PBE+D3(BJ) predicts that a two-dimensional crystal of Fe₂SSe (space group P4mm) (layer count 2) (remark: doubtful) has a D(E) averaged from about 0.2 eV below to about 0.2 eV above E_F of 0.613 states/eV per atom.